Computed values

RPBE run on Ti3Co3GeSi2 [P-62m] finished: DOS within ~0.2 eV of EF = 0.725 states/eV per atom
WC run on CoNiGe2 [Pmn21] finished: DOS within ~0.2 eV of EF = 0.401 states/eV per atom
r2SCAN meta-GGA run on L10 NiFe [P4/mmm, tetragonal], +3% (100) biaxial strain finished: DOS within ~0.2 eV of EF = 0.595 states/eV per atom, average Fermi velocity = 5.221 10⁵ m/s, spin polarization ratio near the Fermi energy = -57.51 %, highest spin magnetic moment among all atomic sites = 2.915 μB; vs experimental value: unstrained Fe0.5Ni0.5 (alloy, Fm-3m): ordered moment = 2.54 μB (single crystal, for Fe, 300 K, disordered, neutron scattering)
LAK run on KAs2 [Fd-3m, cubic] (remark: doubtful) finished: DOS within ~0.2 eV of EF = 0.769 states/eV per atom
PBE+D3(BJ) run on HgBiO2 [P6_3/mmc, hexagonal] finished: DOS within ~0.2 eV of EF = 0.566 states/eV per atom
DFT (PBEsol) run on LaY [P-6m2, hexagonal], +2.4% (0001) biaxial strain finished: DOS within ~0.2 eV of EF = 1.893 states/eV per atom, average Fermi velocity = 2.744 10⁵ m/s, average of the two in-plane principal stresses (tension taken as positive) = 1.433 GPa
DFT (PBEsol) run on hcp Pt [P63/mmc], +1.5% biaxial strain in the (0001) plane finished: DOS within ~0.2 eV of EF = 2.097 states/eV per atom, average Fermi velocity = 3.362 10⁵ m/s, ΔE vs. the undeformed cell = 9.816 meV atom⁻¹, average of the two in-plane principal stresses (tension taken as positive) = 5.862 GPa
RPBE run on BiRuO3 [R3c] finished: DOS within ~0.2 eV of EF = 0.606 states/eV per atom
vdW-DF run on Li2CrO2 [P-3m1, trigonal] finished: DOS within ~0.2 eV of EF = 0.897 states/eV per atom, spin polarization ratio near the Fermi energy = 100 %, highest spin magnetic moment among all atomic sites = 3.719 μB
PBEsol+U run on InCuO [Cmme] (remark: doubtful) finished: DOS within ~0.2 eV of EF = 0.049 states/eV per atom
r2SCAN meta-GGA run on Sn2PbSi [R3m, rhombohedral], uniaxial ε_[0001] = +2%, ε⊥ = 0 finished: DOS within ~0.2 eV of EF = 0.103 states/eV per atom, ΔE vs. the undeformed cell = 3.463 meV atom⁻¹, σ_uniaxial (tensile > 0) = 1.676 GPa
DFT-LDA run on CrSnF6 [R-3, rhombohedral] finished: DOS within ~0.2 eV of EF = 0.328 states/eV per atom, spin polarization ratio near the Fermi energy = -0.95 %, highest spin magnetic moment among all atomic sites = 2.982 μB
revPBE run on W2PtAl5 [P4/mmm, tetragonal] finished: DOS within ~0.2 eV of EF = 0.532 states/eV per atom
DFT (PBE) run on GeHfCSn [P3m1, trigonal] finished: DOS within ~0.2 eV of EF = 0.498 states/eV per atom
DFT-LDA run on Ga4PAsSb2 [R3m, rhombohedral], with the lattice vectors of Al4PAsSb2 finished: DOS within ~0.2 eV of EF = 0.035 states/eV per atom
DFT (PBEsol) run on HfTiGe2 [Pmma, orthorhombic], uniaxially strained by -3.6% along [001] finished: DOS within ~0.2 eV of EF = 0.485 states/eV per atom, σ_uniaxial (tensile > 0) = -2.911 GPa
DFT (PBEsol) run on Tl2MnCoBr6 [P-3m1, trigonal], +2.25% (0001) biaxial strain finished: DOS within ~0.2 eV of EF = 0.728 states/eV per atom, spin polarization ratio near the Fermi energy = -70.90 %, highest spin magnetic moment among all atomic sites = 4.332 μB
WC run on Zn3TlPAs2 [P-6m2, hexagonal] finished: DOS within ~0.2 eV of EF = 0.466 states/eV per atom
DFT (PBE) run on Sr2RuNbO6 [I4/m] finished: DOS within ~0.2 eV of EF = 0.352 states/eV per atom, spin polarization ratio near the Fermi energy = -62.53 %, highest spin magnetic moment among all atomic sites = 0.629 μB
revPBE run on Ba2TiTaO6 [P4/mmm, tetragonal], uniaxially strained by +0.8% along [001] finished: DOS within ~0.2 eV of EF = 0.254 states/eV per atom, ΔE vs. the undeformed cell = 0.626 meV atom⁻¹, σ_uniaxial (tensile > 0) = 1.614 GPa
AM05 run on AuIn2Sb2 [C2/c, monoclinic] finished: DOS within ~0.2 eV of EF = 0.382 states/eV per atom
r2SCAN meta-GGA run on KTi2TaO6 [P4mm, tetragonal], at 5 GPa (remark: not the ground state) finished: DOS within ~0.2 eV of EF = 0.149 states/eV per atom, spin polarization ratio near the Fermi energy = 64.40 %, highest spin magnetic moment among all atomic sites = 1.187 μB
DFT (PBEsol) run on CsHgBr3 [Pm-3m, cubic], at 0.5 GPa finished: DOS within ~0.2 eV of EF = 0.137 states/eV per atom
DFT (PBE) run on Be3AlPBi2 [P-6m2, hexagonal] finished: DOS within ~0.2 eV of EF = 0.242 states/eV per atom
DFT-LDA run on Fe2Co2Pt [I4mm, tetragonal] (remark: doubtful) finished: DOS within ~0.2 eV of EF = 0.935 states/eV per atom, spin polarization ratio near the Fermi energy = -16.85 %
DFT (PBEsol) run on Cr2AlB2 MAB phase, -0.5% (100) biaxial strain finished: DOS within ~0.2 eV of EF = 0.465 states/eV per atom, ΔE vs. the undeformed cell = 0.797 meV atom⁻¹, average of the two in-plane principal stresses (tension taken as positive) = -2.699 GPa
rVV10 run on Cd4SSeTe2 [Pmm2] (remark: doubtful) finished: DOS within ~0.2 eV of EF = 0.243 states/eV per atom
r2SCAN meta-GGA run on Ga2Ta3 [P4/mbm, tetragonal] finished: DOS within ~0.2 eV of EF = 0.285 states/eV per atom
r2SCAN meta-GGA run on HfMoCO [P3m1] finished: DOS within ~0.2 eV of EF = 0.351 states/eV per atom, average Fermi velocity = 2.368 10⁵ m/s
r2SCAN meta-GGA run on antiperovskite Fe3RhN, (001) plane strained biaxially by +1%, remaining dimensions unchanged finished: DOS within ~0.2 eV of EF = 0.666 states/eV per atom, spin polarization ratio near the Fermi energy = -79.55 %, highest spin magnetic moment among all atomic sites = 2.950 μB
WC run on tetragonal Mo2B [I4/mcm, tetragonal], +2% (001) biaxial strain finished: DOS within ~0.2 eV of EF = 0.777 states/eV per atom
AM05 run on RuSi [Fm-3m, cubic] (remark: doubtful) finished: DOS within ~0.2 eV of EF = 0.258 states/eV per atom